First-principles data

[optB88-vdW] BaPdGe3 (I4mm): calculated energy gap = 0.00 eV
[AM05] Sn3GeO8 (Immm): calculated energy gap = 1.08 eV
[DFT-HSE06] PbMoF6 (R-3) (remark: doubtful): calculated energy gap = 2.20 eV
[DFT-HSE06] Rh2Zr3Cd (Fmmm), keeping the Rh2CdIn3 lattice: calculated energy gap = 0.00 eV
[HISS] stannite-type copper magnesium tin selenide: calculated energy gap = 1.37 eV
[HSE03+SOC] Hf2ZrTi3N6 (C2/m), under uniaxial strain of -1.6% in the [100] direction: calculated energy gap = 0.00 eV
[SCAN] Hg3Te2Cl2 (I213): calculated energy gap = 2.19 eV [experiment: band gap = 3.0 eV]
[sX-LDA] copper trifluoride (CuF3) (P6322): calculated energy gap = 0.00 eV
[DFT-PBEsol] ordered InP0.75Sb0.25 (R3m): calculated energy gap = 0.00 eV
[SCAN] magnesium germanium diphosphide (MgGeP2) (P-4m2), under uniaxial strain of -1.5% in the [100] direction: calculated energy gap = 0.40 eV [experiment: unstrained MgGeP2 (sphalerite, F-43m): band gap = 2.0 eV]
[DD-RSH-CAM] MgZnTe2 (P-4m2), 4 + 4 superlattice: calculated energy gap = 2.96 eV
[SCAN] SrIrZn2 (R3m), biaxially strained by -4.5% in the (0001) plane, cell otherwise fixed: calculated energy gap = 0.00 eV
[PBEsol+D3(BJ)] CaAg5 (F-43m): calculated energy gap = 0.00 eV
[MN12-SX] Al2BAs3 (P3m1), at 4.5 GPa: calculated energy gap = 1.41 eV
[DFT-HSE06] Sr2In2PAs (P-6m2), on the lattice of Sr2Au2PAs: calculated energy gap = 0.00 eV
[DFT-HSE06] Y2RuCo3 (R-3m): calculated energy gap = 0.00 eV
[DFT-r2SCAN] La2Ag2SiGa (P3m1): calculated energy gap = 0.00 eV
[DD-RSH-CAM] zincblende magnesium monosulfide: calculated energy gap = 5.38 eV
[DFT-HSE06] GaAlNP (R3m), +1% biaxial strain in the (0001) plane, other dimensions held: calculated energy gap = 0.00 eV
[DFT-HSE06] Sc2ZrGa (Pmmm): calculated energy gap = 0.00 eV
[DFT (LDA)] trichromium silicide (Cr3Si) (Fm-3m), under uniaxial strain of -1.6% in the [001] direction (remark: doubtful): calculated energy gap = 0.00 eV [experiment: unstrained Cr3Si (A15, Pm-3n): band gap = 0 eV (metallic, no gap)]
[MS2] ScNb2B6 (P6/mmm): calculated energy gap = 0.00 eV
[r²SCAN+D3(BJ)] SnPt3S4Se2Te2 (P1) (remark: doubtful: the gap is so narrow that the bands may be crossed or inverted): calculated energy gap = 0.11 eV
[r²SCAN-L] LaRuRhP2 (I-4m2): calculated energy gap = 0.00 eV
[AM05] ordered Sr0.5Ba0.5O2 (C2/m): calculated energy gap = 2.41 eV
[DD-PBE0] Al2InGa2As5 (Cm), ε_biax = -1.2% in the (010) plane: calculated energy gap = 1.35 eV
[MS-PBEl] SrAu2Al (R-3m), keeping the SrPt2Al lattice: calculated energy gap = 0.00 eV
[DD-r²SCANH] HfAuAl (F-43m): calculated energy gap = 0.99 eV
[DFT-HSE06] yttrium hypocarbide electride (R-3m), ε_biax = -1.6% in the (0001) plane: calculated energy gap = 0.00 eV [experiment: unstrained Y2C (R-3m): band gap = 0 eV (metallic, no gap)]
[DFT (LDA)] Pb2SiGe2C (P3m1): calculated energy gap = 0.00 eV
[GLLB-SC] Zr2Pt2GaSb (I-42d), under uniaxial strain of +2.4% in the [110] direction: calculated energy gap = 1.20 eV
[DFT-HSE06] Cd2Sn2P3Sb (C2), +4.5% biaxial strain in the (010) plane, other dimensions held: calculated energy gap = 0.31 eV